Simulation summary

formula; theory; Ni-C bond length to the leaving ligand in the reactant [Å]; total Wiberg-Mayer bond index to the leaving ligand; q_Bader(leaving ligand) in the reactant [e]; electronic dissociation energy with fragments kept at their geometries in the reactant [kJ/mol]
gas-phase reaction NiCp2 → NiCp + Cp; PBE0-D3(BJ); 2.182; 0.90; -0.42; 387